First-principles data

ωB97M-V/SMD//B3LYP-D4 with no outer waters gives [Ru(NO3)2(H2O)4]⁺ in aqueous solution (octahedral, doublet, ligand bound by 2 O; ligand, in any protonation state: nitrate) a WBI(Ru–O_ligand) of 0.48, a minimum Ru–water Wiberg bond order of 0.34 and a max Wiberg BO for Ru–aqua bonds of 0.37.